Calculated properties

We ran DFT (LDA) on the (0 0 1) facet of BaCO3 (Pnma) (4.4 Å thick) and found that its mean NN distance is 1.551 Å, its film thickness t from the outermost nuclear positions is 3.833 Å and its shortest interatomic contact is 1.288 Å.